With optB88-vdW//r2SCAN+rVV10, we obtain for dimethylbis(methylcyclopentadienyl)hafnium adsorbed on a full inhibitor layer of acetic acid (bound by AcOH + OH* → C2H3O2* + H2O; 3.4 per nm²) on amorphous SiO<sub>2</sub> surface with an OH density of 4.1 nm⁻² (1.45 nm² supercell) (remark: not checked against measurements; one patch of a glass that a learned potential made; the slab has a lower form) a molecular ΔE<sub>ads</sub> (negative for binding) of -1.13 eV.
With optB88-vdW//r2SCAN+rVV10, we obtain for RuO4 adsorbed on a full inhibitor layer of pyrrole (bound by pyrrole → C4H4N* + ½ H2; 3.9 per nm²) on bare TiN(100) (1.78 nm² cell) (remark: not checked against measurements; the inhibitors move aside, over an unknown barrier) a molecular ΔE<sub>ads</sub> (negative for binding) of -4.89 eV.
Calculations on dichlorobis(cyclopentadienyl)hafnium adsorbed on a full inhibitor layer of acetylacetone (enol) (bound by Hacac + NH2* → C5H7O2* + NH3; 3.4 per nm²) on amorphous Si3N4 with 4.3 NH2 and 4.3 NH per nm² (1.16 nm² cell) with HSE06-D3(BJ)//r2SCAN+rVV10 (remark: not checked against measurements; one patch of a glass that a learned potential made; the slab has a lower form) yield a molecular ΔE<sub>ads</sub> (negative for binding) of -0.81 eV.
Calculations on MoOF4 adsorbed on a full inhibitor layer of aniline (bound by aniline → C6H6N* + ½ H2; 2.0 per nm²) on pristine W(110) (1.48 nm² supercell) with r2SCAN+rVV10 (remark: not checked against measurements) yield a molecular ΔE<sub>ads</sub> (negative for binding) of -4.53 eV.
With rev-vdW-DF2//r2SCAN+rVV10, we obtain for (2,4-dimethylpentadienyl)(ethylcyclopentadienyl)ruthenium adsorbed on a full inhibitor layer of butylphosphonic acid (bound by BuPO3H2 → PC4H10O3* + ½ H2; 5.7 per nm²) on pristine Ru(0001) (1.57 nm² supercell) (remark: not checked against measurements; the reference layer relaxed to a lower form) a molecular ΔE<sub>ads</sub> (negative for binding) of -0.54 eV.
With ωB97M-V//r2SCAN+rVV10, we obtain for MoO2Cl2 adsorbed on a full inhibitor layer of benzenethiol (bound by PhSH + OH* → C6H5S* + H2O; 2.7 per nm²), less one molecule per cell, on amorphous Al<sub>2</sub>O<sub>3</sub> surface with an OH density of 7.2 nm⁻² (1.11 nm² supercell) (remark: not checked against measurements; one patch of a glass that a learned potential made; the slab has a lower form) a molecular ΔE<sub>ads</sub> (negative for binding) of -1.27 eV.
With rev-vdW-DF2//r2SCAN+rVV10, we obtain for dicarbonyl(cyclopentadienyl)(ethyl)ruthenium adsorbed on pristine Cu(111) (0.88 nm² supercell) (remark: this method missed its lab check on desorption) a molecular ΔE<sub>ads</sub> (negative for binding) of -0.63 eV.
With optB88-vdW//r2SCAN+rVV10, we obtain for butanethiol adsorbed on Si(110) surface with each topmost Si atom capped by one hydrogen atom (1.25 nm² supercell) (remark: not checked against measurements) a molecular ΔE<sub>ads</sub> (negative for binding) of -0.52 eV.